Calculated properties

We ran the study of doping limits (r2SCAN, against HSE06's band edges) on monoclinic Ag2Ga2SeS3 (space group C2) and found that its n-type Fermi-level pinning position below the conduction band edge is 0.531 eV and its p-type Fermi-level pinning energy above the valence-band maximum is -0.02 eV.